Calculated properties

Task: estimate the r²SCAN with HSE06 band edges result for interstitial Ta in ZrSiO4 (I41/amd) (with the pure elements as reservoirs) (remark: a lower state may be missing; an unsure finite-size correction; not checked against measurements).
Answer: defect formation energy at mid-gap 4.22 eV and lowest-formation-energy charge state at midgap 3 e

Q: What does DFT-HSE06 give for Br on O's site in B-Nb2O5 (C2/c) (on the 4e site with 2 Nb neighbours at a mean 1.93 Å, with the pure elements as reservoirs) (remark: not checked against measurements)?
A: The defect formation energy at mid-gap is 2.53 eV, the lowest-formation-energy charge state at midgap is 1 e, the formation energy (charge +1, Fermi level at VBM) is 0.48 eV and the formation energy (charge 0, Fermi level at VBM) is 4.35 eV.

Q: What does DFT-HSE06 give for Mn on B's site in zinc-blende BP (F-43m) (with the pure elements as reservoirs) (remark: a hybrid suits this metal reservoir poorly; not checked against measurements)?
A: The defect formation energy at mid-gap is 3.23 eV, the lowest-formation-energy charge state at midgap is 0.00 e, the formation energy (charge +1, Fermi level at VBM) is 2.96 eV, the formation energy (charge 0, Fermi level at VBM) is 3.23 eV and the formation energy (charge -1, Fermi level at VBM) is 4.85 eV.

Q: What does DFT-HSE06 give for Ta_Al in ordered In0.25Al0.75P (P-43m) (ordered alloy, chemical potentials referenced to the elemental phases) (remark: a hybrid suits this metal reservoir poorly; not checked against measurements)?
A: The defect formation energy at mid-gap is 2.35 eV, the lowest-formation-energy charge state at midgap is 1 e, the formation energy (charge +2, Fermi level at VBM) is 0.57 eV, the formation energy (charge +1, Fermi level at VBM) is 1.15 eV and the formation energy (charge 0, Fermi level at VBM) is 2.48 eV.

Task: estimate the r²SCAN with HSE06 band edges result for Ru_i in ordered In0.25Al0.75As (P-43m) (ordered alloy, chemical potentials referenced to the elemental phases) (remark: a lower state may be missing; not checked against measurements).
Answer: defect formation energy at mid-gap 2.43 eV and lowest-formation-energy charge state at midgap 0.00 e

Q: What does r²SCAN with HSE06 band edges give for interstitial Pd in ferroelectric LiNbO3 (R3c) (with the pure elements as reservoirs) (remark: a lower state may be missing; the guest may have taken a host atom's site; not checked against measurements)?
A: The defect formation energy at mid-gap is 1.82 eV and the lowest-formation-energy charge state at midgap is 3 e.

Task: estimate the rev-vdW-DF2 with HSE06 band edges result for Nb_Al in ordered AlSb0.125As0.875 (F-43m) (ordered-alloy host, Wyckoff position 16e, coordinated by 4 As atoms (mean bond length 2.48 Å), elemental reservoirs) (remark: not checked against measurements).
Answer: defect formation energy at mid-gap 2.50 eV and lowest-formation-energy charge state at midgap 0.00 e

Q: What does rev-vdW-DF2 with HSE06 band edges give for Fe_Al in ordered Ga0.25Al0.75P (P-43m) (ordered alloy, chemical potentials referenced to the elemental phases) (remark: not checked against measurements)?
A: The defect formation energy at mid-gap is 2.40 eV and the lowest-formation-energy charge state at midgap is 0.00 e.

Task: estimate the rev-vdW-DF2 with HSE06 band edges result for In_Zn in ordered Mg0.5Zn0.5O (Pmc2_1) (ordered alloy, chemical potentials referenced to the elemental phases) (remark: not checked against measurements).
Answer: defect formation energy at mid-gap -0.17 eV and lowest-formation-energy charge state at midgap 1 e

Q: What does rev-vdW-DF2 with HSE06 band edges give for Er_Al in ordered Ga0.5Al0.5Sb (P-4m2) (ordered alloy, chemical potentials referenced to the elemental phases) (remark: the guest's 4f shell is frozen; not checked against measurements)?
A: The defect formation energy at mid-gap is 0.36 eV and the lowest-formation-energy charge state at midgap is 0.00 e.

Q: What does DFT-HSE06 give for Pt_i in bromellite (beryllia) (chemical potentials referenced to the elemental phases) (remark: a lower state may be missing; a hybrid suits this metal reservoir poorly; not checked against measurements)?
A: The defect formation energy at mid-gap is 11.42 eV, the lowest-formation-energy charge state at midgap is 0.00 e, the formation energy (charge +4, Fermi level at VBM) is 1.12 eV, the formation energy (charge +3, Fermi level at VBM) is 3.03 eV, the formation energy (charge +2, Fermi level at VBM) is 5.26 eV and the formation energy (charge +1, Fermi level at VBM) is 7.93 eV.

Q: What does DFT-HSE06 give for F on O's site in α-NbO2 (I41/a) (on the 16f site with 3 Nb neighbours at a mean 2.08 Å, with the pure elements as reservoirs) (remark: a lower state may be missing; not checked against measurements)?
A: The defect formation energy at mid-gap is -0.20 eV, the lowest-formation-energy charge state at midgap is 1 e, the formation energy (charge +1, Fermi level at VBM) is -0.95 eV and the formation energy (charge 0, Fermi level at VBM) is 0.21 eV.

Task: estimate the DFT-HSE06 result for Cu_i in molybdite (molybdic oxide) (chemical potentials referenced to the elemental phases) (remark: a lower state may be missing; not checked against measurements).
Answer: defect formation energy at mid-gap -0.68 eV, lowest-formation-energy charge state at midgap 2 e, formation energy (charge +3, Fermi level at VBM) -4.42 eV, formation energy (charge +2, Fermi level at VBM) -4.20 eV, formation energy (charge +1, Fermi level at VBM) -1.92 eV and formation energy (charge 0, Fermi level at VBM) 1.28 eV

Q: What does rev-vdW-DF2 with HSE06 band edges give for Mn_Si in zircon-type hafnium orthosilicate (chemical potentials referenced to the elemental phases) (remark: not checked against measurements)?
A: The defect formation energy at mid-gap is 4.69 eV and the lowest-formation-energy charge state at midgap is 0.00 e.

Q: What does DFT-HSE06 give for Sb_Zn in ordered Mg0.5Zn0.5Se (P-4m2) (ordered alloy, chemical potentials referenced to the elemental phases) (remark: not checked against measurements)?
A: The defect formation energy at mid-gap is 2.76 eV, the lowest-formation-energy charge state at midgap is 1 e, the formation energy (charge +3, Fermi level at VBM) is 0.76 eV, the formation energy (charge +2, Fermi level at VBM) is 0.79 eV, the formation energy (charge +1, Fermi level at VBM) is 1.29 eV and the formation energy (charge 0, Fermi level at VBM) is 3.33 eV.

Q: What does r²SCAN with HSE06 band edges give for Ni on Dy's site in Dy2O3 (Ia-3) (on the 8a site with 6 O neighbours at a mean 2.28 Å, with the pure elements as reservoirs) (remark: the guest's 4f shell is frozen; not checked against measurements)?
A: The defect formation energy at mid-gap is 7.81 eV and the lowest-formation-energy charge state at midgap is -1 e.

Q: What does DFT-HSE06 give for Co_Mg in ordered Mg0.75Cd0.25Te (P-43m) (ordered alloy, chemical potentials referenced to the elemental phases) (remark: a hybrid suits this metal reservoir poorly; not checked against measurements)?
A: The defect formation energy at mid-gap is 1.19 eV, the lowest-formation-energy charge state at midgap is 0.00 e, the formation energy (charge 0, Fermi level at VBM) is 1.19 eV and the formation energy (charge -1, Fermi level at VBM) is 3.47 eV.

Q: What does rev-vdW-DF2 with HSE06 band edges give for Te_Se in rhombohedral bismuth triselenide (R-3m) (6c Wyckoff site, 3 Bi neighbors at an average of 2.85 Å, chemical potentials referenced to the elemental phases (Δμi = 0)) (remark: not checked against measurements)?
A: The defect formation energy at mid-gap is 0.28 eV and the lowest-formation-energy charge state at midgap is 0.00 e.

Q: What does r²SCAN+rVV10 with HSE06 band edges give for Cr_i in 2H-molybdenum(IV) telluride (chemical potentials referenced to the elemental phases) (remark: a lower state may be missing; not checked against measurements)?
A: The defect formation energy at mid-gap is 1.62 eV and the lowest-formation-energy charge state at midgap is 1 e.

Q: What does DFT-HSE06 give for Cr_i in 2H-molybdenum(IV) selenide (chemical potentials referenced to the elemental phases) (remark: a lower state may be missing; a hybrid suits this metal reservoir poorly; not checked against measurements)?
A: The defect formation energy at mid-gap is 1.31 eV, the lowest-formation-energy charge state at midgap is 1 e, the formation energy (charge +2, Fermi level at VBM) is 0.37 eV, the formation energy (charge +1, Fermi level at VBM) is 0.60 eV and the formation energy (charge 0, Fermi level at VBM) is 1.76 eV.

Task: estimate the DFT-HSE06 result for Ti_i in rutile germanium oxide (P4_2/mnm) (chemical potentials referenced to the elemental phases) (remark: a lower state may be missing; a hybrid suits this metal reservoir poorly; not checked against measurements).
Answer: defect formation energy at mid-gap -1.67 eV, lowest-formation-energy charge state at midgap 4 e, formation energy (charge +4, Fermi level at VBM) -9.22 eV and formation energy (charge +2, Fermi level at VBM) -4.53 eV

Task: estimate the r²SCAN with HSE06 band edges result for a B dopant on a Zn site in cubic ordered Mg$_{0.25}$Zn$_{0.75}$Se (P$\bar{4}$3m) (atomically ordered alloy, each species in equilibrium with its pure elemental phase) (remark: not checked against measurements).
Answer: defect formation energy at mid-gap 2.60 eV and lowest-formation-energy charge state at midgap 1 e

Q: What does rev-vdW-DF2 with HSE06 band edges give for Re_Hf in ordered Hf0.5Zr0.5O2 (P2_1) (ordered alloy, chemical potentials referenced to the elemental phases) (remark: not checked against measurements)?
A: The defect formation energy at mid-gap is 7.55 eV and the lowest-formation-energy charge state at midgap is 1 e.

Task: estimate the r²SCAN with HSE06 band edges result for Sc_Al in ordered Ga0.875Al0.125As (F-43m) (ordered alloy, chemical potentials referenced to the elemental phases) (remark: not checked against measurements).
Answer: defect formation energy at mid-gap -0.30 eV and lowest-formation-energy charge state at midgap 0.00 e

Q: What does DFT-HSE06 give for Pt_i in ordered Mg0.125Zn0.875Se (F-43m) (ordered alloy, chemical potentials referenced to the elemental phases) (remark: a lower state may be missing; a hybrid suits this metal reservoir poorly; not checked against measurements)?
A: The defect formation energy at mid-gap is 1.88 eV, the lowest-formation-energy charge state at midgap is 0.00 e, the formation energy (charge +2, Fermi level at VBM) is 1.05 eV, the formation energy (charge +1, Fermi level at VBM) is 1.22 eV and the formation energy (charge 0, Fermi level at VBM) is 1.88 eV.

Task: estimate the DFT-HSE06 result for Ar_i in cubic zinc(II) sulfide (chemical potentials referenced to the elemental phases) (remark: a lower state may be missing; not checked against measurements).
Answer: defect formation energy at mid-gap 5.06 eV, lowest-formation-energy charge state at midgap 0.00 e, formation energy (charge +2, Fermi level at VBM) 2.76 eV and formation energy (charge 0, Fermi level at VBM) 5.06 eV

Task: estimate the rev-vdW-DF2 with HSE06 band edges result for Au_Ti in tetragonal perovskite barium titanium oxide (chemical potentials referenced to the elemental phases) (remark: the perfect host is probably unstable at 0 K; not checked against measurements).
Answer: defect formation energy at mid-gap 10.32 eV and lowest-formation-energy charge state at midgap -1 e

Task: estimate the r²SCAN with HSE06 band edges result for As on Zn's site in Zn4SeS3 (P-43m) (an ordered alloy, in the growth that favours it most, with chemical potentials relative to the elements of -0.01 eV for As and -1.48 eV for Zn) (remark: not checked against measurements).
Answer: defect formation energy at mid-gap 1.88 eV

Q: What does r²SCAN+rVV10 with HSE06 band edges give for Ag_Bi in BiSbTe3 (P2/m) (ordered alloy, chemical potentials referenced to the elemental phases) (remark: an unsure finite-size correction; not checked against measurements)?
A: The defect formation energy at mid-gap is 0.56 eV and the lowest-formation-energy charge state at midgap is -2 e.

Task: estimate the rev-vdW-DF2 with HSE06 band edges result for Cr_Zr in orthorhombic lead zirconium oxide (chemical potentials referenced to the elemental phases) (remark: not checked against measurements).
Answer: defect formation energy at mid-gap 4.84 eV and lowest-formation-energy charge state at midgap -1 e

Q: What does r²SCAN with HSE06 band edges give for Au_i in corundum-type gallia (chemical potentials referenced to the elemental phases) (remark: a lower state may be missing; an unsure finite-size correction; the guest may have taken a host atom's site; not checked against measurements)?
A: The defect formation energy at mid-gap is 6.87 eV and the lowest-formation-energy charge state at midgap is 3 e.

Q: What does r²SCAN with HSE06 band edges give for Mn_i in CuAu-I Ga0.5Al0.5As (ordered alloy, chemical potentials referenced to the elemental phases) (remark: a lower state may be missing; not checked against measurements)?
A: The defect formation energy at mid-gap is 1.64 eV and the lowest-formation-energy charge state at midgap is 2 e.